Computed values

## MFM capacitor at 0 V (ferroelectric: tetragonal P4mm KNbO3 (001), both electrodes: Ir (001)), 16 cation planes thick, ending in NbO2 below and KO above, fcc Ir strained to fit the film, abrupt single-domain model, polarized toward the top interface, at the interface that the polarization points away from
r²SCAN+rVV10 results
remark: not checked against measurements
N_contacts/A for O(film)–Ir(electrode): 12.7 per nm²
minimum distance between O in the film and Ir in the electrode: 2.09 Å
interatomic distance averaged over O(film)···Ir(electrode) contacts: 2.09 Å
N_contacts/A for Nb(film)–Ir(electrode): 25.4 per nm²
minimum distance between Nb in the film and Ir in the electrode: 2.89 Å
interatomic distance averaged over Nb(film)···Ir(electrode) contacts: 2.90 Å